First-principles data

Ti$_{2}$Pt$_{2}$GeSi (R3m, #160), -1% biaxial strain in the (0001) plane by DFT (PBEsol) -> calculated direct band gap 1.201 eV
Cs$_{2}$Cd$_{2}$SPo$_{2}$ (C2/m, #12) by TM (remark: doubtful: it includes the strain energy of another functional's geometry) -> ΔH$_{f}$ -0.74 eV atom⁻¹